First-principles data

Within rev-vdW-DF2, H2O2 on CH2CHCH2-precovered Rh(111) (3.0 CH2CHCH2/nm²) (slab area 1.01 × 10⁻¹⁴ cm² per cell) is found to have a smallest bond length between O of the adsorbate and Rh of the surface of 2.31 angstrom, a longest intra-adsorbate O-H bond length of 1.01 angstrom and a length of the O–O bond in the adsorbed state of 1.48 angstrom.